Computed values

[r2SCAN+rVV10] TiSnS₄ in C2/m, atomically thin sheet, 1-layer: valence band maximum below the vacuum level = 6.64 eV
[DFT (r2SCAN)] Sc₆CdIn in P6̄m2, Zr_Sc (site 2 of 2), 1 of 18 replaced (remark: doubtful: the average over energy may be far from the value at the Fermi level itself, and can even change the other way): average DOS within approximately ±0.4 eV of the Fermi level = 1.249 states/eV per atom